[RPBE//r²SCAN+rVV10] α-cristobalite SiO2(101) surface with a single-silanol density of 4.9 nm⁻², reaction O-AlMe2* + H → O-AlMe(CH2)* + H2 (hydrogen abstraction by a radical; following O-H* + AlMe3 → O-AlMe2* + CH4; the grafted Al is bonded to one O and one OH of the surface), surface supercell of 1.63 nm² (remark: not checked against measurements): activation barrier relative to the adsorbed state = 0.16 eV, saddle-point energy relative to the separated reactants = 0.22 eV, backward barrier from the adsorbed products = 0.44 eV, overall activation energy, largest rise from any state to a later one, with desorption included = 0.22 eV